Task: estimate the one-shot HSE06 on r²SCAN+rVV10 orbitals and geometries result for a free-standing (101) slab of tetragonal (P42/nmc) Hf0.5Zr0.5O2 with 5 cation layers (hkl for a 3.6 × 3.6 × 5.2 Å cell, Hf/Zr planes alternating, +4 O (peroxide) per face per 45 Å²) (remark: not checked against measurements).
Answer: polymorph energy of the bulk from which the slab was cut, measured from the monoclinic (P21/c) bulk 125.9 meV per cation

Task: estimate the r²SCAN on r²SCAN+rVV10 geometries result for a free-standing (100) film of 3 cation layers cut from tetragonal (P42/nmc) ZrO2 (indexed on a 3.6 × 3.6 × 5.2 Å cell, bare) (remark: not checked against measurements).
Answer: polymorph energy of the bulk from which the slab was cut, measured from the monoclinic (P21/c) bulk 79.8 meV per cation

Task: estimate the r²SCAN on r²SCAN+rVV10 geometries result for a substrate-free HfO2 film with a thickness of 8 cation layers, cut parallel to the (011) plane of the polar Pca21 crystal (P ∥ c, 3 HF(ads) per face, 37 Å² cell) (remark: not checked against measurements).
Answer: polymorph energy of the bulk from which the slab was cut, measured from the monoclinic (P21/c) bulk 61.7 meV per cation